crystal	space group	functional	volume per atom [Å³ per atom]
BaSbAsP	Cm, No. 8	DFT (PBEsol)	28.4
In₄Rh₃La	Im3̄m, No. 229	DFT (PBEsol)	19.5
Ga₃ScY₄C₄O₄	Pm, No. 6	SevenNet-0 (machine-learned potential)	14.3
AuNiPt₄	P4/mmm, No. 123	r2SCAN meta-GGA	14.9